Calculated properties

| Crystal | Space group | Functional | B0 [GPa] |
|---|---|---|---|
| Mg-Pd-Ga compound Mg₅PdGa₄ | P4/mmm, No. 123 | r2SCAN | 60 |
| vanadium ruthenium silicide (V₂RuSi) | Ama2, No. 40 | r2SCAN | 246 |
| magnesium cadmium oxide (MgCdO₂) | Pmmn, No. 59 | r2SCAN | 155 |
| yttrium platinum gallium silicide (Y₃PtGa₃Si₂) | P6̄2m, No. 189 | r2SCAN | 95 |